First-principles data

| Crystal | Space group | Case | Functional | Remark | Result | expt. |
|---|---|---|---|---|---|---|
| Co₄Ni₅ | I4/mmm | - | PBEsol+DMFT | - | maximum long-time d-shell magnetic moment in the paramagnetic phase 1.051 μB; largest instantaneous d-shell magnetic moment 1.686 μB; quasiparticle mass enhancement 2.521 | - |
| TaMo₄CN₄ | P3m1 | V_Mo⁰ defect (site 4 of 4), supercell of 40 atoms | HSE06 | - | electronic density of states near the Fermi level (within about 0.4 eV) 0.314 states/eV per atom | - |
| Pb4GeTe5 | I4 | (110) surface, 14.2 Å film | r2SCAN | - | electron affinity χ 3.28 eV | - |
| tetragonal ZnV₂O₄ | - | Co_Zn defect, 1 in every 4 substituted | PBEsol | not the ground state | electronic density of states near the Fermi level (within about 0.4 eV) 0.782 states/eV per atom; spin polarization near the Fermi level 45.67 %; net spin magnetic moment per cell 17.23 μB; maximum local spin moment 2.179 μB | - |
| Pt₆Ni₅Zn | Immm | (001) surface, slab thickness = 5.7 Å | PBEsol+DMFT | - | maximum long-time d-shell magnetic moment in the paramagnetic phase 0.552 μB; largest instantaneous d-shell magnetic moment 1.067 μB; quasiparticle mass enhancement 2.190 | - |
| CaMgAu₄In₂ | R-3m | (11-20) surface, slab thickness = 7.1 Å | PBEsol | - | electron work function 4.05 eV | - |
| hawleyite (CdS) | - | Fe_Cd defect, 1 in every 16 substituted | B3PW91 | doubtful | theoretical widest DOS gap near the Fermi level E_F 1.344 eV | undoped CdS (sphalerite, F-43m): band gap 2.42 eV (298 K) |
| Ag₃MnF₇ | Cm | - | HSE06 | - | theoretical band gap E_g 2.47 eV | - |
| Hf₂InB₂ | Cmmm | - | MS0 | - | electronic density of states near the Fermi level (within about 0.2 eV) 0.289 states/eV per atom | - |
| AlNbO₄ | P2/c | Zn_Al defect, 1 in every 8 substituted | r²SCAN+rVV10 | - | net spin magnetic moment per cell 0.995 μB; maximum local spin moment 0.079 μB | - |
| PbCd₃Se₂S₂ | Pmm2 | - | PBEsol | - | conduction-band effective mass 0.21 m_0 | - |
| Hf₅S₈ | R-3m | Br_S defect (3-fold site), 1 in every 16 substituted | MS-PBEl | - | electronic density of states near the Fermi level (within about 0.4 eV) 0.328 states/eV per atom | - |
| Y₈Bi₃SbTe₄ | R-3m | S_Te defect (site 1 of 2), 1 in every 8 substituted | r2SCAN | - | lattice constant a 8.783 Å; c-axis lattice parameter 21.37 Å; average of the 6 shortest interatomic distances from the doping site 2.938 Å; ΔV_atom/V_atom -1.818 % | - |
| TiMnPtAl | F-43m | (110) surface, 4.2 Å film | LDA | doubtful | electron work function 4.22 eV | - |
| Nb₄SbSe₈ | F-43m | (001) surface, slab thickness = 5.3 Å | vdW-DF2 | doubtful: it includes the strain energy of another functional's geometry | specific surface energy 0.25 J m-2 | - |
| Y₃Cu₂Zn₄ | C2/m | (001) surface, slab thickness = 15.1 Å | PBEsol | - | electronic density of states near the Fermi level (within about 0.2 eV) 0.881 states/eV per atom | - |